DFT results

According to HISS, the (100) face of V7Mo2 (C2/m, No. 12) (17.9-Å-thick slab) has a work function of 3.65 eV.
At the PBEsol level, the (001) face of CsClF2 (Pnnm, No. 58) (9.7-Å-thick slab) shows an electron affinity of 2.86 eV.
At the LDA level, the (11-20) face of MgScCu2Ga2 (P-3m1, No. 164) (8.5-Å-thick slab) (remark: doubtful: it includes the strain energy of another functional's geometry) shows a surface energy of 1.55 J/m2.
At the HSE06 level, NbWCo3Ni3 (Amm2) shows a computed band gap of 0.00 eV.
At the r²SCAN level, the neutral point defect Ga_Cu in Pt2CuGa (I4/mmm, No. 139) (32-atom simulation cell, with respect to the elemental phases) shows a formation energy of -0.44 eV.
At the HSE06 level, Ni4CuRhAl8 (Cmmm, No. 65) shows a volume of 13.8 Å³/atom.
At the r²SCAN level, the point defect P_Se (site 1 of 7) in Cd5Zn2Se7 (Cm, No. 8) (substituted fraction x = 1/21) shows a lattice constant a of 7.301 Å, a lattice constant b of 4.214 Å, a lattice constant c of 24.56 Å, a mean distance from the doped site to its 4 nearest neighbours of 2.496 Å and a change in volume per atom of -0.698 %.
At the r²SCAN level, YTaGe (I4/mmm, No. 139) shows a density of states within about 0.4 eV of the Fermi level of 0.810 states/eV per atom.